| compound | symmetry | case | theory | remark | result |
|---|---|---|---|---|---|
| monoclinic hafnium(IV) oxide | - | Zr substitutional on Hf neighboring a Ca substitutional on Hf, charge -1, spin 1/2, about C1 symmetry, nucleus: Zr with 7 O at 1.95 to 2.30 Å, part of the defect, 3.83 Å from the atom with the most spin | DD-PBE0 on HSE06 geometries | this charge is never the stable one | net spin on the atom (in its Voronoi cell) 0.000 electrons |
| As dangling bond on an As–As pair whose other back-bonds go to two Ga, near the Al₂O₃/As-terminated GaAs(001) interface | - | 1.6 Å into the GaAs from interface 2, the lower As-terminated (001) face of GaAs against Al2O3, total charge 0, reaction: As-H + H2O → As-OH + H2 | HISS + transition-state theory with a kT/h prefactor | one path at one site in one model; a route with other bond changes is lower; an end point may not be fully relaxed; more than one step, with one saddle converged; a lower spin state wasn't relaxed; not checked against measurements | log10 of the zero-point-corrected reverse rate per second (at 125 °C) -14.7; log10 of the zero-point-corrected reverse rate per second (at 400 °C) -3.2 |
| a-In–Ga–Zn–O with cation ratio In:Ga:Zn = 2:3:1 | - | Zn atom (bonded to 4 O; 3.07 Å from the defect) at an O vacancy (charge 0; the missing O was bonded to 2 In and 1 Ga; nearest metals Ga at 1.5 Å, In at 1.7 Å, In at 2.5 Å, Ga at 2.8 Å and Zn at 3.1 Å) | LAK on r2SCAN geometries | such values missed their lab check; a learned potential made the glass | quadrupole coupling C_Q of ⁶⁷Zn -21.5 MHz |
| iridium | Fm-3m, no. 225 | Sc diffusing by the vacancy mechanism, on Ir's site, paired with a vacancy of Ir | RPBE on r2SCAN geometries | the same calculation in r2SCAN missed its lab check on differences between solutes | activation energy of diffusion with equilibrium vacancies 3.81 eV; activation energy of diffusion at a fixed vacancy concentration 2.33 eV |
| N dangling bond (two Si back-bonds) carrying added F in the interface region of Si₃N₄ on polar GaN | - | 2.5 Å into the amorphous Si3N4 from interface 2, the N face, (000-1), of GaN against Si3N4 | hybrid DFT (HSE06) | one site in one model; the passivant doesn't stay bonded at the defect; the defect moves or rebonds away from this site | net spin moment (charge state +1) 1 μB; length of the F atom's shortest bond, to Si (charge state +1) 1.591 Å; intrinsic atomic orbital (IAO) charge of the F atom (charge state +1) -0.52 e; largest Hirshfeld spin of one atom, on N (charge state +1) 0.52 μB |
| otherwise bare InP(110) | - | reaction H2(g) + CH3* → H* + CH4(g) (exchange with a surface group; the molecule's H atom bonds to the surface group's C atom, and the rest of the molecule stays on the surface) at a surface In atom, a neighbouring P bears H, 1.47 nm² cell | ωB97M-V//r2SCAN+rVV10 | not checked against measurements | adsorption energy before reaction (negative if bound) -0.13 eV; reaction energy (from the separated reactants to the separated products) -0.07 eV; reaction energy (from the separated reactants to the adsorbed products, before desorption) -0.36 eV; desorption energy of the gaseous product 0.29 eV |
| amorphous In-Ga oxide (In:Ga = 3:1) | - | O atom (bonded to 1 In and 2 Ga; 3.83 Å from the defect) at interstitial H (charge -1; as a hydroxyl; nearest metals In at 2.5 Å, In at 2.6 Å, In at 2.8 Å, In at 3.0 Å and In at 3.3 Å) | HSE06 on r2SCAN geometries | such values missed their lab check; a learned potential made the glass; it may ionize in a larger cell; metals trap two of the electrons, and in HSE06 such forms are almost never as stable as charge +1 | quadrupole coupling C_Q of ¹⁷O 5.35 MHz |
| C vacancy with added H near the interface of nitrided SiO2 on the polar faces of 4H-SiC | - | 3.8 Å into the 4H-SiC from interface 1, the Si face, (0001), of 4H-SiC against nitrided SiO2 | hybrid DFT (HSE06) | one site in one model; the passivant doesn't stay bonded at the defect; the defect moves or rebonds away from this site; this method missed its lab check | isotropic Si-29 hyperfine coupling of the atom with the most spin (charge state -2) -893.7 MHz |
| elemental rhodium | Fm-3m, no. 225 | Ag solute atom at the (111) surface, unreconstructed, with the B step (close-packed, with a triangular microfacet), on the vicinal (332) surface with terraces 12.3 Å wide, one Ag per 8.0 Å of step, relative to Ag in place of a top-layer Rh atom in the terrace's middle | r2SCAN+rVV10 on rescaled PBEsol geometries | not checked against measurements; run without spin, though the metal is nearly magnetic | site energy (in place of a step-edge Rh atom) -0.36 eV; site energy (in place of a top-layer Rh atom at the step's foot) 0.76 eV; site energy (attached to the step as an adatom, with the extra Rh atom at the bulk's energy) -0.29 eV; site energy (as an adatom on the terrace, with the extra Rh atom at the bulk's energy) 0.28 eV |
| silicon dangling bond back-bonded to three silicon atoms near the interface of Al₂O₃ with Si(001) | - | 0.9 Å into the Si from interface 1, the upper (001) face of Si against Al2O3, total charge -1, reaction: Si-H + H in a bond of the channel → bare Si + H2 | HISS | one path at one site in one model; the bonds that change differ from those named; the same calculation in HSE06 missed its lab check | forward barrier 2.32 eV |
| O/Pd(111) with 3.8 O atoms nm⁻² adsorbed on the originally clean surface | - | 0.79 nm² cell | r2SCAN+rVV10 | from a provisional projection; its electronic state is in doubt; r2SCAN+rVV10's magnetism here may be an artefact | mean O-Pd ICOHP (added O bonded to 3 Pd, in an fcc hollow) -3.04 eV; mean O-Pd bond order ICOBI (added O bonded to 3 Pd, in an fcc hollow) 0.41 |
| 2H-MoSe₂ (P63/mmc) with a substitutional W_Mo density of 6.7×10²⁰ cm⁻³ (4.17% of the Mo sublattice) | - | bulk layered crystal, periodic array of neutral dopants, at the undoped r2SCAN+rVV10 lattice, no spin-orbit coupling | r2SCAN on r2SCAN+rVV10 geometries | not checked against measurements | number of free carriers per dopant in the host's bands 0.00 |